First-principles data

At the TASK level, N on O's site near the interface of amorphous Al2O3 on amorphous InGaZn4O7 (2.3 Å into the amorphous Al2O3 from interface 1, at a site bonded to 4 Al) (remark: one site in one model; a metastable level in HSE06; the glass itself may hold the carrier; includes a wider rearrangement of the stack; not converged with the cell's size; the same calculation in HSE06 missed its lab check) shows a transition level above valence band of amorphous InGaZn4O7 (+4/+3) of 0.91 eV.
At the HISS level, Zn-on-Hf substitutional defect near the amorphous HfO2/amorphous InGaZn4O7 heterointerface (1.9 Å into the amorphous HfO2 from interface 2, at a site bonded to 8 O) (remark: one site in one model; includes a wider rearrangement of the stack; involves a charge at which the stack's own anions bond to each other; not converged with the cell's size; the same calculation in HSE06 missed its lab check) shows a transition level above valence band of amorphous InGaZn4O7 (0/-2) of 2.33 eV.